Simulation summary

Q: What does r2SCAN-L give for neutral V_Ca (site 3 of 5) in tetragonal SrCa11 (P4/mmm, #123) (24-atom cell)?
A: The near-Fermi-level density of states (DOS, window half-width ≈ 0.4 eV) is 1.214 states/eV per atom.

Task: estimate the HSE06 result for La2ZnGe (Fm-3m).
Answer: near-Fermi-level density of states (DOS, window half-width ≈ 0.4 eV) 0.515 states/eV per atom

Task: estimate the PBEsol result for P_N in rock-salt cerium(III) nitride (6.25% P).
Answer: near-Fermi-level density of states (DOS, window half-width ≈ 0.4 eV) 1.657 states/eV per atom

Q: What does LDA give for rhombohedral tantalum disulphide (R-3m, #166)?
A: The near-Fermi-level density of states (DOS, window half-width ≈ 0.4 eV) is 0.477 states/eV per atom.

Task: estimate the HSE06 result for Zr_Sc (11-fold site) in rhombohedral Sc4Pt2Zn (R-3m, #166) (1 in 16).
Answer: near-Fermi-level density of states (DOS, window half-width ≈ 0.4 eV) 0.512 states/eV per atom

Task: estimate the r2SCAN result for Sc_Cr in chromium gallium carbide MAX phase (P63/mmc, #194) (1 in 16) (remark: doubtful).
Answer: near-Fermi-level density of states (DOS, window half-width ≈ 0.4 eV) 0.517 states/eV per atom, spin polarisation in the vicinity of the Fermi level 40.40 %, total spin moment per cell 17.03 Bohr magnetons and maximum local spin moment 2.305 Bohr magnetons

Task: estimate the r2SCAN+D3(BJ) result for Nb substituting for V in V2W3N5 (P-6m2) (1 in 8) (remark: doubtful: the cells may differ in a second way, such as a distortion that only some of them made, so their differences needn't come from the stated change).
Answer: near-Fermi-level density of states (DOS, window half-width ≈ 0.4 eV) 0.352 states/eV per atom

Task: estimate the HSE06 result for neutral V_Ge (next to 3 Si and 1 Sn) in monoclinic GeSiCSn (Pm, #6) (32-atom cell).
Answer: near-Fermi-level density of states (DOS, window half-width ≈ 0.4 eV) 0.092 states/eV per atom

Task: estimate the r2SCAN+SOC result for orthorhombic LaCu10In (Pmmm, #47).
Answer: near-Fermi-level density of states (DOS, window half-width ≈ 0.4 eV) 0.389 states/eV per atom

Q: What does HSE06 give for rhombohedral GeSi7C7Sn (R3m, #160)?
A: The near-Fermi-level density of states (DOS, window half-width ≈ 0.4 eV) is 0.078 states/eV per atom.

Q: What does PBEsol give for P_C (next to 5 Hf and 1 Zr) in tetragonal Hf3ZrC2N2 (P4mm, #99) (1 in 8)?
A: The near-Fermi-level density of states (DOS, window half-width ≈ 0.4 eV) is 0.234 states/eV per atom.

Task: estimate the HSE06 result for neutral B_i in monoclinic CuAu2Te4 (C2/m, #12) (28-atom cell).
Answer: near-Fermi-level density of states (DOS, window half-width ≈ 0.4 eV) 0.390 states/eV per atom

Task: estimate the PBEsol result for Ni_Co in tetragonal Ti2Rh2CoCuAl2 (P-4m2, #115) (1 in 4).
Answer: near-Fermi-level density of states (DOS, window half-width ≈ 0.4 eV) 0.685 states/eV per atom and maximum local spin moment 0.990 Bohr magnetons

Task: estimate the PBEsol result for neutral V_Ge (next to 3 Hf and 6 Pt) in trigonal HfPtGe (P31m, #157) (27-atom cell).
Answer: near-Fermi-level density of states (DOS, window half-width ≈ 0.4 eV) 0.452 states/eV per atom

Q: What does HSE06 give for Cd substituting for Al in FeAl2B2 (P4/mbm) (1 in 16)?
A: The near-Fermi-level density of states (DOS, window half-width ≈ 0.4 eV) is 0.183 states/eV per atom, the spin polarisation in the vicinity of the Fermi level is -20.18 %, the total spin moment per cell is 9.673 Bohr magnetons and the maximum local spin moment is 1.687 Bohr magnetons.

Task: estimate the SOGGA result for hexagonal Mg3AlB8 (P6/mmm, #191).
Answer: near-Fermi-level density of states (DOS, window half-width ≈ 0.4 eV) 0.191 states/eV per atom

Task: estimate the r2SCAN+SOC result for neutral V_Ag (4-fold site) in tetragonal Sr2MgAg3Bi4 (P-4m2, #115) (30-atom cell).
Answer: near-Fermi-level density of states (DOS, window half-width ≈ 0.4 eV) 0.188 states/eV per atom

Q: What does r2SCAN+rVV10 give for Pb_Ir in A15 Mo3Ir (1 in 8)?
A: The near-Fermi-level density of states (DOS, window half-width ≈ 0.4 eV) is 0.979 states/eV per atom.

Task: estimate the SOGGA11 result for Li_Zn in cubic ZrTiZn4 (F-43m, #216) (1 in 16).
Answer: near-Fermi-level density of states (DOS, window half-width ≈ 0.4 eV) 0.763 states/eV per atom, spin polarisation in the vicinity of the Fermi level -7.35 % and maximum local spin moment 1.010 Bohr magnetons

Q: What does r2SCAN give for monoclinic Pt4SSe6Te (Cm, #8) (remark: doubtful)?
A: The near-Fermi-level density of states (DOS, window half-width ≈ 0.4 eV) is 0.205 states/eV per atom.

Q: What does HISS give for triclinic Y6As2PTe3 (P-1, #2)?
A: The near-Fermi-level density of states (DOS, window half-width ≈ 0.4 eV) is 0.288 states/eV per atom.

Task: estimate the HSE06 result for Pb_Sc (next to 5 Bi and 1 Sb) in monoclinic Sc4SbBi3 (P2/c, #13) (4.17% Pb).
Answer: near-Fermi-level density of states (DOS, window half-width ≈ 0.4 eV) 0.121 states/eV per atom

Task: estimate the r2SCAN result for cubic GdNi7O12 (Im-3, #204).
Answer: near-Fermi-level density of states (DOS, window half-width ≈ 0.4 eV) 0.342 states/eV per atom, spin polarisation in the vicinity of the Fermi level -11.47 % and maximum local spin moment 6.753 Bohr magnetons

Task: estimate the r2SCAN+SOC result for neutral Mo_W in tetragonal WMo7 (P4/mmm, #123) (32-atom cell).
Answer: near-Fermi-level density of states (DOS, window half-width ≈ 0.4 eV) 0.604 states/eV per atom

Task: estimate the PBEsol result for Cd_Ge in diamond-cubic germanium (Fd-3m, #227) (1 in 32).
Answer: near-Fermi-level density of states (DOS, window half-width ≈ 0.4 eV) 0.175 states/eV per atom

Task: estimate the HSE06 result for monoclinic Ta6WC7 (C2/m, #12).
Answer: near-Fermi-level density of states (DOS, window half-width ≈ 0.4 eV) 0.291 states/eV per atom

Task: estimate the rev-vdW-DF2 result for Hf substituting for Ti in TiBrI2 (Amm2) (1 in 8) (remark: doubtful: this method may have relaxed the cell to another structure than the given one).
Answer: near-Fermi-level density of states (DOS, window half-width ≈ 0.4 eV) 0.922 states/eV per atom

Q: What does HSE12 give for LaCu6In6 (C2/m)?
A: The near-Fermi-level density of states (DOS, window half-width ≈ 0.4 eV) is 0.206 states/eV per atom.

Q: What does SCAN+rVV10 give for Ta_Y in orthorhombic YNiGe (Pnma, #62) (1 in 8)?
A: The near-Fermi-level density of states (DOS, window half-width ≈ 0.4 eV) is 0.506 states/eV per atom.

Task: estimate the PBEsol result for Ni substituting for Pt in Mg5YPt (Cmcm) (1 in 6).
Answer: near-Fermi-level density of states (DOS, window half-width ≈ 0.4 eV) 0.491 states/eV per atom

Q: What does TM give for neutral V_La in hexagonal LaRu2Ga3 (P6/mmm, #191) (36-atom cell)?
A: The near-Fermi-level density of states (DOS, window half-width ≈ 0.4 eV) is 0.787 states/eV per atom.

Task: estimate the LDA result for monoclinic WHfSiGe3 (C2, #5).
Answer: near-Fermi-level density of states (DOS, window half-width ≈ 0.4 eV) 0.302 states/eV per atom